r2SCAN+rVV10 predicts that CdSnI₄ in P3̄m1 has a bulk modulus B0 of 17 GPa. r2SCAN gives Ni5Ga2N in Cmmm a bulk modulus B0 of 196 GPa. r2SCAN predicts that CoGaAl in Pnma has a bulk modulus B0 of 115 GPa. r2SCAN gives NiGaSi in F-43m a bulk modulus B0 of 150 GPa. r2SCAN predicts that Co₂C (dicobalt carbide) in Pnnm has a bulk modulus B0 of 246 GPa. r2SCAN gives Mg2Ti3Pt23 in R-3m a bulk modulus B0 of 245 GPa. r2SCAN predicts that Fe₈Pt in I4/mmm has a bulk modulus B0 of 188 GPa. r2SCAN gives CaB₅O₇F₃ in Cmc2₁ a bulk modulus B0 of 49 GPa. r2SCAN predicts that BaSc35As25S10 in Pmm2 has a bulk modulus B0 of 90 GPa. r2SCAN+U predicts that CaCo₂O₄ in I4₁/a has a bulk modulus B0 of 129 GPa. r2SCAN predicts that CoPt in Cmcm has a bulk modulus B0 of 233 GPa. r2SCAN predicts that CaTa2O6 in Pnma has a bulk modulus B0 of 141 GPa. r2SCAN+rVV10 gives InGa₃S₅ in R32 a bulk modulus B0 of 30 GPa. r2SCAN+rVV10 gives CaCu₂S₂ in P3̄m1 a bulk modulus B0 of 87 GPa. r2SCAN+rVV10 predicts that Cs₂(SH)(SeH) in P4₂/m has a bulk modulus B0 of 17 GPa. r2SCAN+rVV10 gives Ga₁₂SbAs₂P₉ in I222 a bulk modulus B0 of 84 GPa. r2SCAN predicts that GdIn₃Ga₈F₃₆ in P321 has a bulk modulus B0 of 29 GPa. r2SCAN gives Lu₆Zr₂₁C₂₆ in Fm3̄m a bulk modulus B0 of 202 GPa. r2SCAN+rVV10 predicts that ordered Cs₀.₅Rb₀.₅AlTe₂ in C2/c has a bulk modulus B0 of 22 GPa. r2SCAN+rVV10 gives Nb₂KrF₁₂ in P1̄ a bulk modulus B0 of 13 GPa. r2SCAN gives SmZrO₂N in Pmn2₁ a bulk modulus B0 of 189 GPa. r2SCAN+rVV10 gives LiCuZn₄In₂Te₈ in P4̄2m a bulk modulus B0 of 45 GPa. r2SCAN+rVV10 predicts that Cd₃AsI₂Br in Pm has a bulk modulus B0 of 17 GPa. r2SCAN gives UAl4C4 in I4/m a bulk modulus B0 of 171 GPa.